Simulation summary

Task: estimate the r²SCAN result for a vacancy of O next to interstitial H in alpha-quartz GeO2 (P3121) (charge +1, C1 symmetry, local vibrational mode: the 2nd highest of 4, a bend or wag of H across its bond to O).
Answer: harmonic vibrational frequency 1262 cm^-1 and harmonic frequency ω with an O atom 1.00 Å away from the defect's H labeled as ¹⁸O instead of ¹⁶O 1257 cm^-1